Within HSE06 on r2SCAN geometries, a Ga atom (bonded to 4 O; 3.03 Å from the defect) at interstitial H (charge -1; as H on metal; nearest metals In at 1.8 Å, In at 2.0 Å, Ga at 3.0 Å, Ga at 3.0 Å and In at 3.1 Å) in amorphous InGaZnO4 (remark: such values missed their lab check; a learned potential made the glass; usually not the lowest form at this charge; includes a lasting rearrangement of the glass) is found to have a quadrupole coupling C_Q of ⁷¹Ga of 16.8 MHz.